First-principles data

## Nb (niobium) (Im-3m), Siᵢ diffusion
RPBE on r²SCAN geometries results
remark: not checked against measurements; activation energies built on it missed their lab check
3D migration barrier: 0.28 eV

## the Si adatom on Si-terminated C40 TaSi2(10-12), ideal cut, lowest-energy termination
DFT (PBEsol) results
remark: the same calculation in r2SCAN missed its lab check on pure metals' adatoms; uses lower magnetic states in which it wasn't relaxed; this ideal face wouldn't be stable in equilibrium
Em∥, migration barrier in the [010] direction: 0.75 eV
hopping barrier along [010] measured from the deepest metastable state on the hop path: 0.47 eV
hopping barrier across [010]: 0.89 eV
ΔE_mig (⊥ [010], relative to lowest metastable state on path): 0.71 eV

## single V atom adsorbed on the (0001) surface (Si/V termination) of C40-structured VSi₂, unreconstructed surface
RPBE results
remark: the same calculation in r2SCAN missed its lab check on pure metals' adatoms; its lowest form is V on Si's site plus Si adatom; a lower path may exist; uses lower magnetic states in which it wasn't relaxed; this ideal face wouldn't be stable in equilibrium; the path runs obliquely to this direction
Em (slower of two perpendicular surface axes): 2.07 eV
activation energy of diffusion, formation plus migration (along the slower of two perpendicular surface axes, stoichiometric crystal at 300 °C): 2.95 eV
migration barrier counted from the lowest metastable state on its path (along the slower of two perpendicular surface axes): 1.71 eV
saddle-point energy relative to the unreconstructed defect (along the slower of two perpendicular surface axes): 0.65 eV
energy barrier to surface migration in the faster of two mutually perpendicular directions: 2.07 eV
activation energy of diffusion, formation plus migration (along the faster of two perpendicular surface axes, stoichiometric crystal at 300 °C): 2.95 eV

## Zr vacancy on Si-terminated C49 ZrSi2(021), unreconstructed surface
DFT (r2SCAN) results
remark: this method missed its lab check on pure metals' adatoms; its lowest form is Si vacancy plus Si on Zr's site; a lower path may exist; a lower form of the defect may exist; another, rearranged cut of this plane is lower; this ideal face wouldn't be stable in equilibrium
hopping barrier across [100]: 4.50 eV
Ea of diffusion ⊥ [100], formation energy included, stoichiometric crystal at 300 °C: 5.05 eV
ΔE_mig (⊥ [100], relative to lowest metastable state on path): 3.91 eV
transition-state energy relative to the unreconstructed defect for migration perpendicular to [100]: 3.91 eV

## diffusion of the Si vacancy along the Σ3 (112)[1-10] symmetric tilt grain boundary in fluorite CoSi2
RPBE results
remark: not checked against measurements
barrier height for diffusive migration along [1-10]: 0.93 eV
barrier height for diffusive migration along [11-1]: 1.59 eV
minimum migration barrier over directions, relative to the bulk value: -0.71 eV
migration barrier in the easiest direction minus the bulk's, plus the segregation energy: -1.46 eV

## polar orthorhombic hafnium oxide (Pca2₁), Si–vacancy pair moving on the Hf sublattice, path: the lowest for long-range travel along one line, charge -4
DFT (PBEsol) results
remark: not checked against measurements
diffusion barrier: 3.12 eV

## Pt₂Al₃ (P-3m1), V_Pt-V_Al divacancy
DFT (r2SCAN) results
remark: this method missed its lab check on diffusion in compounds; a lower path may exist
activation energy for migration within the ab plane: 1.74 eV
activation energy for diffusion in the basal plane (formation + migration), stoichiometric crystal at 300 °C: 4.57 eV
migration energy Em (∥ c): 2.45 eV
activation enthalpy for diffusion parallel to c, ΔHf + ΔHm, at stoichiometry and 300 °C: 5.27 eV

## bixbyite indium oxide, Kᵢ diffusion, path: the lowest for long-range travel, charge +1
hybrid DFT (HSE06) results
remark: not checked against measurements
diffusion barrier: 1.83 eV